First-principles data

CuAl2 (I4/mcm), Ir on Al's site by r²SCAN (remark: not checked against measurements) => solution energy of Ir relative to bulk Ir and bulk Al -0.46 eV
NiAl (Pm-3m), H trapped at a vacancy of Ni, H next to 1 Ni, including the vacancy's formation, H taken from H2 gas, removed Ni referred to the pure element by RPBE on rescaled r²SCAN geometries (remark: not checked against measurements) => E_sol (no ZPE) 1.56 eV, energy of dissolution (r2SCAN ZPVE included) 1.62 eV
amorphous SiO2, one Ar atom, at one cell's lowest site, centred 3.28 Å from the nearest atom of the undisturbed glass, closest contact Ar to O 3.30 Å by PBE0-D3(BJ) on r²SCAN+rVV10 geometries (remark: not checked against measurements; a learned potential made the glass) => solution energy E_sol (gas-phase reference, negative = bound) -0.26 eV
porous carbon-doped oxide (SiCOH) with a methyl-to-silicon ratio of 2:3 (Si₂₇C₁₈O₄₅H₅₄ supercell), one H2O molecule, most stable site in a single supercell, center 2.37 Å from the nearest unperturbed host atom, shortest guest–host distance d(H–O) = 2.02 Å by rev-vdW-DF2 on r²SCAN+rVV10 geometries (remark: not checked against measurements; the glass is a bond-switching model) => solution energy E_sol (gas-phase reference, negative = bound) -0.45 eV
Rh (Fm-3m), Br trapped at a vacancy, Br next to 12 Rh, including the vacancy's formation, Br taken from Br2 gas by r²SCAN (remark: not checked against measurements) => E_sol (no ZPE) 2.89 eV, E_sol (with ZPE) 2.89 eV
titanium nitride Ti₂N (P4₂/mnm, #136), Taᵢ center by RPBE on r²SCAN geometries (remark: not checked against measurements; it pushes an atom of Ti off its site) => solution energy of Ta relative to bulk Ta 5.57 eV
B interstitial in a-Ru₅₀Ta₅₀, seeded in the largest open-volume sites and relaxed, site-averaged by RPBE on r²SCAN geometries (remark: not checked against measurements; a learned potential made the glass) => solution energy referenced to bulk B -1.07 eV, E_sol at the saddle point of the easiest hop, referenced to bulk B -0.02 eV
tantalum nitride TaN (P6̄m2, #187), Al_N center by r²SCAN (remark: not checked against measurements; may not be converged with the cell's size) => dissolution energy of Al with bulk Al and N₂ as reference states 9.92 eV
organosilicate glass (SiCOH) with CH3/Si = 1 (Si₂₂C₂₂O₃₃H₆₆ model), one He atom, most stable site in a single supercell, center 2.59 Å from the nearest unperturbed host atom, shortest guest–host distance d(He–H) = 2.63 Å by rev-vdW-DF2 on r²SCAN+rVV10 geometries (remark: not checked against measurements; the glass is a bond-switching model) => solution energy E_sol (gas-phase reference, negative = bound) -0.04 eV
tantalum carbide TaC (Fm3̄m, #225), Clᵢ center, most stable site, Cl takes a site of C and pushes that atom out, Cl next to 6 C and 6 Ta, host C displaced off the lattice sites, Cl taken from HCl with release of H2 by RPBE on rescaled r²SCAN geometries (remark: not checked against measurements; the small cell strains the interstitial, raising its energy) => E_sol (no ZPE) 9.37 eV, energy of dissolution (r2SCAN ZPVE included) 9.38 eV
fluorosilicate glass (SiOF) with 7% F (modelled as Si36F8O68), one HF molecule, at one cell's lowest site, centred 2.51 Å from the nearest atom of the undisturbed glass, closest contact H to F 1.76 Å by PBE0-D3(BJ) on r²SCAN+rVV10 geometries (remark: not checked against measurements; the glass is a bond-switching model) => solution energy E_sol (gas-phase reference, negative = bound) -0.33 eV
Cu interstitial in a-TeO₂, defect charge +2, EF at mid-gap, mean over cells (lowest-energy site in each) by DD-PBE0 on r²SCAN geometries (remark: not checked against measurements; a learned potential made the glass) => insertion energy relative to an isolated Cu atom -2.71 eV